First-principles data

Compound & System & Method & Result \\
\hline
third intermediate in the aqueous cleavage of the Si-O bond of Si(OH)F2-OSiH3 (a cluster model of SiO2) by acid hydrolysis with H3O⁺ & 6 further explicit waters, etchant at 1 mol/L, associative path; at this point: adduct & B3LYP-D4/C-PCM & internuclear distance of the scissile Si–O bond to the leaving group 1.952 Å \\
transition state of the gas-phase ligand exchange Rh(C2H4)2(acac) + Si2H6 → RhH(C2H4)2 + CH3C(O)CHC(CH3)OSiH2SiH3 & singlet path; acac: acetylacetonate & ωB97X-D3(BJ) & length of the forming Si–O bond 2.04 Å; MBO(Si···O) for the bond being formed 0.46 \\
the fifth intermediate in the aqueous cleavage of the Si-O bond of SiF3-OSiH3 (a cluster model of SiO2) by NH2OH (by its O) & 3 further explicit waters, etchant at 1 mol/L, associative path; at this point: adduct & B3LYP-D4/C-PCM & internuclear distance of the scissile Si–O bond to the leaving group 1.889 Å \\
gas-phase protolysis SiH(CH3)3 + CH3C(O)OH → SiH(CH3)2(OC(CH3)(O)) + CH4 & - & ωB97X-D3(BJ) & interatomic distance R(Si-O) of the newly created bond in the first product 1.70 Å; MBO(Si–O) for the new bond in the first product 1.01; Hirshfeld charge of Si in the first product 0.43 e; interatomic distance R(H-C) of the newly created bond in the second product 1.10 Å; Mayer's bond order for the new hydrogen-carbon bond in the second-listed product 1.00 \\
fourth intermediate in the aqueous cleavage of the Si-O bond of Si(OH)F2-OSi(OH)3 (a cluster model of SiO2) by two HF & 3 further explicit waters, etchant at 1 mol/L, its parts already together, associative path; at this point: adduct & B3LYP-D4/C-PCM & internuclear distance of the scissile Si–O bond to the leaving group 1.909 Å \\
intermediate state in Si-O bond cleavage by HF$_{2}$⁻(aq) in SiO$_{2}$ represented by the cluster Si(OH)$_{3}$-OSi(OH)$_{2}$F & 3 further explicit waters, etchant at 1 mol/L, associative path; at this point: adduct & B3LYP-D4/C-PCM & internuclear distance of the scissile Si–O bond to the leaving group 1.717 Å; new Si–F bond length 1.765 Å; angle between the newly bound group and the leaving group at the reaction center 179 deg \\
the first transition state in the aqueous cleavage of the Si-O bond of SiF3-OZr(OH)3 (a cluster model of a silicate of Zr) by HF & 3 further explicit waters, etchant at 1 mol/L, associative path; at this point: Si-F forms & B3LYP-D4/C-PCM & internuclear distance of the scissile Si–O bond to the leaving group 1.578 Å; magnitude of the imaginary frequency ν‡ 81 cm^-1; length of the forming Si–F bond 2.415 Å; ∠(forming bond, bond to LG) 83 deg \\
second transition state in the aqueous cleavage of the Si-O bond of Si(OH)3-OAs(OH)2 (a cluster model of arsenic-doped oxide) by HF with H3PO4 & 3 further explicit waters, etchant at 1 mol/L, its parts already together, associative path; at this point: H transfer & B3LYP-D4/C-PCM & internuclear distance of the scissile Si–O bond to the leaving group 1.812 Å; magnitude of the imaginary frequency ν‡ 696 cm^-1 \\
second transition state in the aqueous cleavage of the Si-O bond of SiF3-OAl(OH)2(H2O) (a cluster model of a silicate of Al) by F⁻ & 3 further explicit waters, etchant at 1 mol/L, associative path; at this point: H transfer & B3LYP-D4/C-PCM & internuclear distance of the scissile Si–O bond to the leaving group 1.677 Å; magnitude of the imaginary frequency ν‡ 377 cm^-1 \\
transition state of the gas-phase ligand exchange Ir(hfac)(CO)2 + SiH3N(CH3)2 → Ir(N(CH3)2)(CO)2 + SiH3OC(CF3)(CHC(CF3)(O)) & singlet path; hfac: hexafluoroacetylacetonate & ωB97X-D3(BJ) & length of the forming Si–O bond 1.97 Å; MBO(Si···O) for the bond being formed 0.79 \\
aqueous acid-hydrolysis intermediate for Si-O bond cleavage in the SiO$_{2}$ cluster model Si(OH)$_{3}$-OSi(OSiH$_{3}$)$_{3}$ with H$_{3}$O⁺ & 3 further explicit waters, etchant at 1 mol/L, associative path; at this point: adduct & B3LYP-D4/C-PCM & internuclear distance of the scissile Si–O bond to the leaving group 1.914 Å \\
TS3 of the acid hydrolysis of the Si-O bond in Si(OH)$_{3}$-OSiH$_{3}$ (a SiO$_{2}$ cluster model) with H$_{3}$O⁺ in water & 4 further explicit waters, etchant at 1 mol/L, associative path; at this point: Si-O breaks and 2 H transfers & B3LYP-D4/C-PCM & internuclear distance of the scissile Si–O bond to the leaving group 1.950 Å; magnitude of the imaginary frequency ν‡ 516 cm^-1 \\
second transition state in the aqueous cleavage of the Si-O bond of Si(OH)2-O in the ring Si(OH)2O(SiH2O)3 (a cluster model of SiO2) by H2F3⁻ & 3 further explicit waters, etchant at 1 mol/L, associative path; at this point: Si-O breaks and H transfer & B3LYP-D4/C-PCM & internuclear distance of the scissile Si–O bond to the leaving group 1.960 Å; magnitude of the imaginary frequency ν‡ 548 cm^-1 \\
the fourth transition state in the aqueous cleavage of the Si-O bond of Si(NH2)(OH)2-OSiH3 (a cluster model of silicon oxynitride) by H2F3⁻ & 3 further explicit waters, etchant at 1 mol/L, associative path; at this point: Si-O breaks & B3LYP-D4/C-PCM & internuclear distance of the scissile Si–O bond to the leaving group 2.387 Å; magnitude of the imaginary frequency ν‡ 82 cm^-1 \\